DFT results

Crystal & Symmetry & Functional & Result \\
\hline
tetragonal Au2WSe4 & I-42m & HSE06+D3 & magnetization M 0.00 Bohr magnetons per atom \\
orthorhombic calcium carbonate & Cmcm & r2SCAN & calculated direct gap Eg^dir 5.58 eV \\